Computed values

Formula & Symmetry & Theory & Remark & ΔH$_f$ [eV atom⁻¹] \\
\hline
InAu$_7$Ge$_2$ & I4/mmm & optPBE-vdW & doubtful: it includes the strain energy of another functional's geometry & 0.06 \\
HfGaAl & P4/nmm & MACE-MPA-0 (machine-learned potential) & - & -0.41 \\